Relaxed structures from a DFT study of interstitial H near the interface of Al2O3 on Si(001)

They can include metastable forms and reference structures, such as a clean host or a free molecule. Learned potentials proposed many of the starting structures, and made any amorphous part.

A periodic cell (Al54H5O93Si104, net moment 1 μB), relaxed in HSE06:
256
Lattice="10.8885 0 0 0 10.8885 0 0.0498 0.3116 31.9149" pbc="T T T"
O 1.455 4.234 0.056
O 4.039 7.078 0.11
Si 8.372 2.568 0.547
Si 0.24 5.28 0.535
Si 5.115 5.911 0.527
Si 6.011 10.413 0.502
Si 7.744 8.753 0.645
Si 10.701 0.438 0.678
Si 2.564 3.176 0.7
Si 3.043 8.237 0.706
Si 6.881 1.318 1.839
Si 1.394 6.943 1.806
Si 6.815 6.957 1.832
Si 9.573 4.145 1.877
Si 9.509 9.684 1.876
Si 1.439 1.537 1.959
Si 4.123 4.323 1.971
Si 4.317 9.656 1.993
Si 5.533 2.822 3.141
Si 2.856 0.139 3.224
Si 8.217 5.574 3.154
Si 0.051 8.3 3.163
Si 8.228 0.12 3.336
Si 0.02 2.839 3.319
Si 2.728 5.641 3.299
Si 5.556 8.248 3.359
Si 6.878 4.194 4.533
Si 9.58 6.937 4.545
Si 1.441 9.652 4.539
Si 4.179 1.516 4.582
Si 1.408 4.226 4.626
Si 9.588 1.477 4.675
Si 4.129 6.934 4.66
Si 6.908 9.616 4.681
Si 0.099 0.103 5.949
Si 2.797 2.854 5.945
Si 5.518 5.537 5.933
Si 0.049 5.592 5.947
Si 5.523 0.131 5.955
Si 8.219 2.867 5.964
Si 2.776 8.314 5.962
Si 8.272 8.262 5.991
Si 1.449 1.474 7.308
Si 6.882 1.481 7.324
Si 4.163 4.197 7.303
Si 9.598 4.219 7.312
Si 1.432 6.934 7.314
Si 6.882 6.896 7.31
Si 9.64 9.637 7.318
Si 4.158 9.657 7.309
Si 2.81 0.117 8.666
Si 8.274 0.115 8.663
Si 0.073 2.838 8.658
Si 5.51 2.84 8.659
Si 2.81 5.561 8.656
Si 8.25 5.562 8.678
Si 0.095 8.293 8.679
Si 5.522 8.276 8.657
Si 4.157 1.483 10.014
Si 1.445 4.197 10.011
Si 6.896 4.176 10.004
Si 4.18 6.901 10.033
Si 9.615 6.943 10.018
Si 1.466 9.638 10.03
Si 6.908 9.633 10.008
Si 9.621 1.474 10.051
Si 5.565 0.148 11.329
Si 0.089 5.579 11.348
Si 2.784 2.816 11.376
Si 8.223 2.83 11.393
Si 5.58 5.535 11.372
Si 2.808 8.259 11.379
Si 8.26 8.277 11.395
Si 0.123 10.997 11.396
Si 4.225 9.653 12.629
Si 4.214 4.136 12.677
Si 9.587 4.246 12.682
Si 9.63 9.648 12.74
Si 1.449 1.475 12.796
Si 6.873 1.47 12.787
Si 1.438 6.897 12.752
Si 6.955 6.865 12.765
Si 10.872 2.893 14.048
Si 2.882 5.492 13.989
Si 5.584 8.319 13.969
Si 2.905 10.945 14.048
Si 8.293 0.144 14.112
Si 0.038 8.245 14.115
Si 5.494 2.824 14.166
Si 8.315 5.517 14.201
Si 4.214 6.952 15.242
Si 1.491 4.147 15.328
Si 7.049 9.512 15.336
Si 1.471 9.636 15.337
Si 9.512 1.61 15.517
Si 6.868 4.159 15.542
Si 4.136 1.433 15.555
Si 9.654 6.905 15.632
Si 0.494 0.569 16.384
Si 2.177 2.255 16.568
Si 5.76 5.91 16.635
Si 2.71 8.107 16.589
Si 0.563 5.77 16.705
Si 8.052 8.104 16.957
Si 7.92 2.64 17.069
O 1.622 6.97 17.101
O 6.892 6.96 17.242
H 5.675 9.966 17.212
Si 5.397 0.519 17.349
O 6.912 1.293 17.557
H 0.174 0.279 17.811
H 5.003 5.372 17.781
O 3.563 8.689 17.809
O 2.145 2.354 18.233
O 0.431 5.046 18.164
O 8.549 8.817 18.308
O 8.26 3.282 18.49
O 5.022 0.723 18.949
Al 1.566 0.882 19.306
Al 0.986 3.656 19.257
O 1.486 10.057 19.3
Al 6.985 0.928 19.484
Al 3.683 8.289 19.475
O 8.745 0.627 19.661
O 0.29 2.073 19.692
O 2.415 4.678 19.67
Al 1.103 6.078 19.738
O 5.373 7.61 19.678
O 5.33 4.738 19.855
O 7.888 5.595 19.882
Al 8.627 9.633 19.89
O 2.201 7.495 20.015
Al 6.225 6.151 20.104
O 10.652 7.252 20.071
Al 7.676 3.775 20.182
O 6.866 10.143 20.197
O 6.607 2.346 20.393
Al 0.824 8.809 20.36
Al 4.317 0.301 20.538
O 0.118 4.752 20.511
O 2.753 1.09 20.618
Al 3.844 4.449 20.623
Al 9.809 1.596 20.671
Al 9.128 6.59 20.72
O 4.237 9.468 20.681
O 10.141 9.657 20.806
Al 5.967 8.789 20.939
O 8.076 8.105 21.06
O 9.084 3.135 21.221
O 4.083 3.043 21.673
O 6.132 6.594 21.845
O 5.25 0.755 21.962
O 3.412 5.543 22.046
O 10.581 0.938 22.091
Al 2.648 2.046 22.086
Al 5.834 2.534 22.109
O 6.926 4.071 22.099
O 1.346 9.238 22.134
Al 10.496 4.395 22.159
O 1.433 3.316 22.272
O 9.088 5.679 22.267
Al 10.598 10.038 22.524
O 6.187 9.172 22.709
Al 4.673 6.489 22.792
Al 8.174 8.444 22.858
Al 6.658 10.963 22.95
O 7.366 1.692 22.973
Al 8.322 3.147 23.009
Al 2.161 4.736 23.007
Al 7.226 5.586 23.12
O 0.707 5.676 23.053
O 9.966 8.332 23.195
O 3.97 7.979 23.284
O 8.318 10.212 23.257
O 2.062 1.055 23.395
Al 2.411 8.784 23.415
O 10.064 3.16 23.517
Al 0.292 1.724 23.659
O 5.279 2.751 23.993
O 5.466 5.584 24.041
Al 10.874 7.023 23.963
O 7.635 7.175 23.967
O 7.947 4.37 24.341
Al 4.962 9.21 24.272
O 10.677 10.845 24.283
O 2.948 4.112 24.434
O 5.743 10.84 24.535
O 1.448 7.878 24.597
O 3.206 9.857 24.625
Al 4.715 4.213 24.723
Al 9.068 10.472 24.855
Al 2.164 0.472 25.115
Al 5.08 1.441 25.108
O 1 2.03 25.426
O 10.253 6.167 25.373
Al 8.864 5.086 25.612
O 3.449 1.6 25.716
Al 7.366 7.691 25.651
O 5.68 8.314 25.653
O 8.525 9.043 25.724
Al 2.297 3.163 25.887
O 8.515 0.595 26.208
Al 1.951 8.416 26.241
O 1.453 10.207 26.438
O 4.46 4.345 26.498
O 7.715 6.124 26.457
O 5.864 2.025 26.59
O 1.838 4.916 26.576
O 9.857 4.243 26.833
O 3.44 7.447 26.771
Al 0.264 5.738 26.934
Al 3.381 5.711 27.086
Al 7.337 1.375 27.209
O 0.764 7.512 27.211
Al 5.175 8.126 27.429
Al 8.207 9.763 27.379
Al 4.709 2.868 27.694
O 7.221 8.3 27.698
Al 0.405 10.873 27.733
O 2.732 2.901 27.757
Al 9.666 2.988 28.009
O 9.93 9.735 27.95
O 7.957 2.655 28.191
Al 7.601 6.601 28.182
O 7.038 10.893 28.245
O 10.602 1.523 28.346
O 5.632 6.546 28.258
O 4.668 9.433 28.394
Al 10.612 8.146 28.503
O 9.411 6.904 28.568
O 0.502 5.231 28.696
O 4.416 1.358 28.798
Al 1.895 4.202 28.882
O 3.306 5.285 28.863
O 1.789 10.949 28.928
Al 2.69 1.551 28.964
O 5.593 3.78 28.963
Al 5.439 10.755 29.141
O 7.949 5.228 29.295
Al 4.995 5.403 29.419
Al 7.276 3.643 29.543
Al 9.8 5.414 29.634
O 9.898 3.517 29.694
O 1.633 2.7 29.9
O 0.547 8.603 29.89
Al 10.843 2.074 30.182
Al 1.405 9.947 30.374
O 5.704 10.909 30.854
O 0.408 0.436 31.035
O 5.535 5.557 31.028
O 7.538 3.164 31.162
O 10.296 6.003 31.182
H 8.214 8.69 31.177
H 3.414 2.862 31.526
O 2.62 9.595 31.494
O 9.788 1.976 31.881

A periodic cell (Al54H5O93Si104, charge -1), relaxed in HSE06:
256
Lattice="10.8885 0 0 0 10.8885 0 0.0498 0.3116 31.9149" pbc="T T T"
O 1.426 4.236 0.084
O 4.025 7.103 0.121
Si 0.222 5.297 0.543
Si 5.101 5.934 0.531
Si 6.004 10.432 0.508
Si 8.374 2.588 0.551
Si 10.698 0.466 0.68
Si 2.547 3.192 0.719
Si 3.031 8.258 0.726
Si 7.735 8.775 0.666
Si 6.869 1.347 1.841
Si 1.376 6.966 1.816
Si 6.795 6.984 1.85
Si 9.552 4.175 1.89
Si 9.499 9.718 1.889
Si 1.423 1.56 1.982
Si 4.106 4.35 1.98
Si 4.304 9.686 2.004
Si 5.519 2.853 3.149
Si 2.842 0.167 3.243
Si 8.197 5.605 3.171
Si 0.036 8.331 3.177
Si 8.21 0.154 3.35
Si 10.889 2.872 3.335
Si 2.711 5.67 3.312
Si 5.539 8.283 3.379
Si 6.854 4.23 4.549
Si 4.16 1.557 4.596
Si 1.385 4.263 4.645
Si 9.557 6.976 4.561
Si 1.42 9.686 4.557
Si 9.563 1.516 4.692
Si 4.104 6.972 4.676
Si 6.884 9.659 4.704
Si 0.076 0.142 5.965
Si 5.497 0.181 5.981
Si 2.776 2.894 5.964
Si 8.194 2.909 5.983
Si 0.025 5.634 5.968
Si 5.494 5.578 5.95
Si 8.25 8.303 6.011
Si 2.752 8.353 5.984
Si 1.422 1.518 7.327
Si 4.137 4.245 7.324
Si 9.565 4.266 7.334
Si 6.852 6.943 7.33
Si 1.401 6.983 7.339
Si 4.122 9.709 7.332
Si 9.614 9.685 7.34
Si 6.854 1.537 7.354
Si 2.767 0.161 8.7
Si 8.247 0.166 8.686
Si 0.044 2.884 8.674
Si 5.484 2.901 8.694
Si 2.784 5.614 8.676
Si 8.216 5.611 8.704
Si 0.064 8.343 8.71
Si 5.497 8.339 8.672
Si 4.132 1.525 10.031
Si 1.413 4.247 10.022
Si 4.143 6.981 10.042
Si 9.575 6.997 10.046
Si 6.884 9.687 10.036
Si 9.587 1.528 10.075
Si 6.857 4.251 10.054
Si 1.409 9.696 10.083
Si 5.54 0.199 11.36
Si 2.752 2.862 11.374
Si 8.192 2.88 11.42
Si 0.057 5.631 11.361
Si 5.544 5.657 11.401
Si 2.777 8.323 11.414
Si 8.229 8.337 11.437
Si 0.048 0.159 11.46
Si 4.169 4.229 12.634
Si 9.553 4.306 12.698
Si 4.2 9.711 12.672
Si 1.422 1.524 12.807
Si 6.849 1.519 12.821
Si 1.391 6.959 12.769
Si 6.906 6.982 12.843
Si 9.547 9.704 12.841
Si 10.845 2.939 14.043
Si 2.823 5.53 13.978
Si 2.907 0.152 14.075
Si 5.467 2.952 14.095
Si 5.549 8.446 14.099
Si 8.169 0.159 14.249
Si 8.28 5.587 14.213
Si 0.022 8.306 14.17
Si 4.166 6.963 15.227
Si 1.441 4.196 15.336
Si 1.512 9.675 15.376
Si 4.19 1.583 15.496
Si 9.509 1.654 15.512
Si 6.857 4.197 15.529
Si 9.587 6.969 15.664
Si 6.759 9.766 15.691
Si 0.513 0.623 16.364
Si 2.206 2.299 16.521
Si 5.713 5.917 16.624
Si 2.67 8.055 16.618
Si 0.472 5.775 16.736
Si 7.916 2.654 17.047
Si 7.956 8.159 16.989
H 4.127 10.345 17.015
Si 5.36 0.313 17.075
O 1.51 6.99 17.118
O 6.841 6.961 17.252
O 6.975 1.332 17.502
H 0.215 0.354 17.804
H 4.94 5.369 17.754
O 3.578 8.422 17.866
O 2.183 2.349 18.195
O 0.424 5.013 18.193
O 8.289 3.335 18.449
O 8.508 8.777 18.374
O 5.231 0.476 18.81
Al 1.619 0.83 19.247
Al 1.073 3.603 19.219
Al 7.004 0.906 19.341
O 1.493 10.003 19.286
Al 3.719 8.196 19.534
O 8.785 0.61 19.597
O 2.498 4.655 19.598
O 0.361 2.032 19.682
Al 1.145 6.023 19.748
O 5.432 7.578 19.697
O 5.402 4.69 19.836
O 7.924 5.584 19.869
Al 8.645 9.653 19.909
Al 7.673 3.747 20.119
Al 6.267 6.119 20.098
O 10.674 7.185 20.078
O 2.221 7.439 20.087
O 6.626 2.294 20.334
O 6.928 10.176 20.33
Al 4.447 0.222 20.404
Al 0.845 8.761 20.357
O 2.883 1.038 20.495
Al 9.84 1.584 20.615
Al 3.899 4.405 20.58
O 0.286 4.65 20.57
Al 9.114 6.619 20.701
O 4.287 9.411 20.692
O 10.158 9.605 20.81
Al 6.034 8.751 20.953
O 8.067 8.085 21.082
O 9.094 3.123 21.165
O 4.138 3.01 21.631
O 6.148 6.533 21.847
O 5.228 0.725 21.93
O 10.607 0.913 22.043
Al 2.817 1.876 22.047
Al 5.871 2.485 22.048
O 3.426 5.464 22.03
O 6.948 4.029 22.082
Al 10.435 4.413 22.13
O 1.368 9.194 22.121
O 9.1 5.682 22.236
O 1.54 3.087 22.398
Al 10.639 10.02 22.514
O 6.213 9.115 22.732
Al 4.675 6.435 22.774
O 7.373 1.649 22.93
Al 8.207 8.418 22.875
Al 6.669 10.915 22.892
Al 8.332 3.099 22.971
Al 2.18 4.619 22.983
O 0.726 5.577 23.053
Al 7.232 5.551 23.109
O 9.996 8.286 23.184
O 2.175 0.86 23.323
O 3.99 7.94 23.257
O 8.344 10.187 23.257
O 10.078 3.152 23.443
Al 2.429 8.736 23.399
Al 0.434 1.792 23.496
Al 10.907 6.966 23.931
O 5.294 2.719 23.976
O 5.49 5.561 24.037
O 7.671 7.132 23.967
O 10.746 10.803 24.246
O 7.974 4.335 24.321
Al 4.988 9.155 24.265
O 2.986 4.133 24.46
O 5.729 10.804 24.49
O 1.472 7.807 24.567
Al 4.756 4.184 24.716
O 3.193 9.716 24.728
Al 9.133 10.458 24.832
Al 2.144 0.417 25.071
Al 5.085 1.402 25.079
O 1.051 2.032 25.292
O 10.282 6.139 25.359
Al 8.89 5.06 25.591
Al 7.409 7.67 25.642
O 5.722 8.284 25.647
O 3.453 1.539 25.674
O 8.568 9.026 25.71
Al 2.343 3.109 25.845
O 8.547 0.574 26.193
Al 2.019 8.431 26.176
O 7.748 6.1 26.449
O 1.447 10.21 26.439
O 4.52 4.326 26.494
O 5.876 1.985 26.57
O 1.867 4.864 26.64
O 9.884 4.222 26.816
O 3.484 7.423 26.753
Al 0.291 5.746 26.921
Al 3.435 5.692 27.062
Al 7.36 1.353 27.184
O 0.817 7.518 27.178
Al 5.207 8.108 27.418
Al 8.239 9.75 27.358
O 2.784 2.853 27.708
Al 4.752 2.853 27.688
O 7.255 8.288 27.684
Al 0.424 10.86 27.74
Al 9.679 2.977 27.992
O 9.95 9.726 27.952
O 7.971 2.642 28.168
Al 7.632 6.592 28.168
O 7.068 10.88 28.235
O 10.627 1.522 28.327
O 5.668 6.533 28.256
O 4.705 9.416 28.389
O 9.445 6.901 28.544
Al 10.658 8.137 28.474
O 0.514 5.242 28.688
O 4.451 1.347 28.802
Al 1.916 4.202 28.755
O 3.344 5.263 28.835
O 1.808 10.953 28.936
Al 2.723 1.546 28.951
O 5.627 3.77 28.963
Al 5.471 10.742 29.134
O 7.976 5.227 29.288
Al 5.021 5.392 29.415
Al 7.313 3.636 29.529
Al 9.826 5.417 29.62
O 9.905 3.514 29.676
O 1.657 2.726 29.842
O 0.57 8.608 29.874
Al 10.878 2.094 30.163
Al 1.407 9.959 30.378
O 5.718 10.902 30.853
O 0.415 0.462 31.035
O 5.524 5.579 31.033
O 7.548 3.174 31.157
O 10.291 6.009 31.178
H 8.205 8.71 31.199
H 3.383 2.865 31.544
O 2.607 9.619 31.517
O 9.795 2.006 31.887

A periodic cell (Al54H5O93Si104, charge +1), relaxed in HSE06:
256
Lattice="10.8885 0 0 0 10.8885 0 0.0498 0.3116 31.9149" pbc="T T T"
O 1.445 4.231 0.063
O 4.024 7.078 0.124
Si 0.231 5.28 0.536
Si 5.101 5.913 0.534
Si 5.998 10.416 0.504
Si 8.366 2.568 0.552
Si 10.689 0.438 0.686
Si 2.553 3.176 0.713
Si 3.03 8.238 0.719
Si 7.729 8.756 0.655
Si 6.864 1.324 1.843
Si 1.377 6.946 1.814
Si 6.797 6.964 1.844
Si 9.558 4.152 1.88
Si 9.49 9.69 1.889
Si 1.422 1.541 1.972
Si 4.106 4.329 1.984
Si 4.303 9.665 1.999
Si 5.516 2.827 3.149
Si 2.839 0.144 3.233
Si 8.2 5.58 3.16
Si 0.032 8.305 3.172
Si 8.205 0.128 3.348
Si 10.89 2.847 3.327
Si 2.709 5.648 3.31
Si 5.537 8.258 3.37
Si 6.857 4.203 4.539
Si 1.419 9.661 4.546
Si 4.158 1.526 4.592
Si 1.385 4.236 4.638
Si 9.558 6.946 4.554
Si 9.564 1.489 4.682
Si 4.107 6.947 4.669
Si 6.881 9.63 4.697
Si 5.495 5.548 5.938
Si 0.076 0.114 5.954
Si 5.493 0.145 5.975
Si 2.774 2.864 5.955
Si 8.195 2.88 5.973
Si 0.025 5.603 5.96
Si 2.751 8.326 5.972
Si 8.248 8.272 6
Si 1.419 1.487 7.317
Si 6.855 1.502 7.338
Si 4.138 4.213 7.309
Si 9.568 4.233 7.325
Si 6.854 6.909 7.319
Si 1.405 6.951 7.326
Si 4.12 9.672 7.329
Si 9.614 9.652 7.325
Si 2.764 0.129 8.69
Si 8.247 0.131 8.669
Si 0.045 2.851 8.668
Si 5.483 2.864 8.674
Si 2.786 5.576 8.662
Si 8.219 5.578 8.692
Si 0.065 8.31 8.691
Si 5.493 8.292 8.664
Si 4.126 1.499 10.018
Si 1.417 4.214 10.014
Si 6.862 4.205 10.03
Si 4.147 6.924 10.041
Si 9.586 6.961 10.028
Si 6.88 9.65 10.011
Si 9.586 1.49 10.062
Si 1.409 9.658 10.066
Si 5.534 0.162 11.33
Si 0.055 0.129 11.443
Si 2.755 2.832 11.373
Si 8.193 2.846 11.405
Si 0.063 5.597 11.351
Si 5.546 5.577 11.396
Si 2.77 8.273 11.391
Si 8.228 8.301 11.404
Si 4.192 9.674 12.631
Si 4.174 4.166 12.672
Si 9.562 4.263 12.681
Si 1.417 1.502 12.8
Si 6.83 1.484 12.791
Si 1.402 6.915 12.763
Si 6.941 6.903 12.793
Si 9.555 9.655 12.804
Si 10.851 2.921 14.048
Si 2.843 5.504 13.995
Si 5.52 8.336 13.999
Si 2.863 10.955 14.042
Si 5.478 2.869 14.146
Si 10.902 8.263 14.141
Si 8.208 0.187 14.193
Si 8.3 5.536 14.202
Si 1.457 4.171 15.341
Si 4.18 6.942 15.261
Si 6.986 9.482 15.446
Si 1.453 9.652 15.36
Si 4.065 1.51 15.505
Si 9.513 1.641 15.528
Si 6.857 4.18 15.533
Si 9.649 6.896 15.642
Si 0.469 0.576 16.41
Si 2.13 2.28 16.582
Si 5.728 5.889 16.647
Si 2.704 8.128 16.606
H 5.948 10.147 16.62
Si 0.56 5.789 16.731
Si 8.059 8.033 17.006
Si 7.962 2.709 17.055
O 1.606 7.002 17.12
Si 5.425 0.682 17.247
O 6.883 6.912 17.267
O 6.931 1.356 17.525
H 0.14 0.283 17.832
H 4.96 5.338 17.778
O 3.611 8.71 17.792
O 2.173 2.355 18.238
O 0.445 5.045 18.175
O 8.557 8.78 18.328
O 8.297 3.315 18.482
O 5.067 0.524 18.821
Al 1.597 0.877 19.311
Al 0.995 3.658 19.283
O 1.505 10.055 19.285
Al 7.037 0.888 19.479
Al 3.727 8.269 19.459
O 8.782 0.602 19.632
O 5.418 7.6 19.638
O 0.318 2.062 19.694
O 2.429 4.677 19.672
O 5.343 4.73 19.835
Al 1.129 6.077 19.751
O 7.911 5.588 19.88
Al 8.655 9.599 19.913
O 2.233 7.493 19.99
Al 6.247 6.136 20.092
O 10.679 7.248 20.077
Al 7.685 3.763 20.183
O 6.896 10.12 20.204
O 6.594 2.321 20.33
Al 0.858 8.806 20.361
Al 4.36 0.249 20.508
O 0.124 4.753 20.515
O 2.82 1.082 20.584
Al 3.863 4.446 20.623
Al 9.834 1.573 20.668
Al 9.158 6.568 20.726
O 4.273 9.427 20.683
O 10.172 9.649 20.803
Al 6.01 8.738 20.953
O 8.105 8.09 21.066
O 9.089 3.103 21.199
O 4.113 3.037 21.661
O 6.138 6.608 21.824
O 5.281 0.733 21.923
O 3.432 5.54 22.037
O 10.609 0.919 22.083
Al 2.685 2.031 22.072
Al 5.851 2.514 22.093
O 6.942 4.056 22.063
O 1.374 9.227 22.128
O 1.472 3.312 22.237
Al 10.528 4.389 22.171
O 9.105 5.652 22.266
Al 10.62 10.021 22.529
O 6.22 9.157 22.712
Al 4.691 6.482 22.792
O 7.385 1.679 22.929
Al 8.199 8.432 22.872
Al 6.684 10.946 22.939
Al 8.347 3.131 22.989
Al 2.189 4.723 23.002
Al 7.246 5.568 23.116
O 0.733 5.664 23.053
O 9.992 8.313 23.189
O 8.351 10.206 23.247
O 3.992 7.971 23.284
O 2.088 1.045 23.378
Al 2.434 8.778 23.418
O 10.091 3.141 23.494
Al 0.318 1.703 23.655
O 5.306 2.731 23.978
O 5.494 5.556 24.017
Al 10.901 7.011 23.972
O 7.652 7.154 23.963
O 7.968 4.346 24.323
Al 4.982 9.204 24.274
O 10.701 10.83 24.278
O 2.974 4.095 24.422
O 5.767 10.835 24.518
O 1.469 7.873 24.599
O 3.232 9.858 24.614
Al 4.739 4.193 24.717
Al 9.089 10.464 24.855
Al 2.19 0.464 25.112
Al 5.101 1.43 25.106
O 1.024 2.02 25.408
O 10.265 6.15 25.369
Al 8.876 5.066 25.606
O 5.694 8.3 25.646
O 3.47 1.595 25.71
Al 7.38 7.675 25.654
O 8.537 9.032 25.71
Al 2.315 3.157 25.884
O 8.528 0.588 26.2
Al 1.965 8.403 26.252
O 7.722 6.099 26.447
O 1.476 10.198 26.437
O 4.473 4.331 26.489
O 5.882 2.016 26.585
O 1.851 4.908 26.557
O 9.868 4.223 26.825
O 3.455 7.434 26.769
Al 0.276 5.721 26.933
Al 3.39 5.697 27.082
Al 7.352 1.362 27.209
O 0.776 7.496 27.211
Al 5.186 8.11 27.426
Al 8.22 9.747 27.372
Al 4.721 2.856 27.693
O 7.238 8.279 27.68
Al 0.421 10.859 27.735
O 2.739 2.89 27.756
O 9.942 9.72 27.937
Al 9.677 2.975 28.009
O 7.969 2.64 28.192
Al 7.611 6.58 28.175
O 7.051 10.876 28.239
O 10.616 1.511 28.344
O 5.645 6.532 28.256
O 4.684 9.42 28.389
Al 10.62 8.131 28.5
O 9.423 6.883 28.554
O 0.514 5.21 28.692
O 4.427 1.345 28.789
Al 1.908 4.186 28.892
O 3.316 5.273 28.858
O 1.796 10.938 28.936
Al 2.701 1.538 28.965
O 5.602 3.771 28.962
Al 5.45 10.743 29.138
O 7.958 5.214 29.294
Al 5.004 5.394 29.421
Al 7.284 3.63 29.541
Al 9.809 5.4 29.63
O 9.906 3.504 29.695
O 1.646 2.686 29.906
O 0.545 8.596 29.89
Al 10.851 2.064 30.183
Al 1.398 9.941 30.382
O 5.701 10.904 30.854
O 0.399 0.43 31.043
O 5.524 5.558 31.036
O 7.535 3.159 31.165
O 10.296 5.998 31.178
H 8.205 8.689 31.191
H 3.409 2.856 31.549
O 2.608 9.597 31.509
O 9.782 1.977 31.892
